Formula, Symmetry, Case, Method, Remark, E_vac − EF [eV]
epsilon-iron monosilicide(001), "P213, #198", film 13.3 angstroms in thickness, GGA-PBE, doubtful, 4.56
LaCu2Ge2, I4/mmm, "(100) surface, 4.2 Å film", GGA-PBEsol, -, 3.96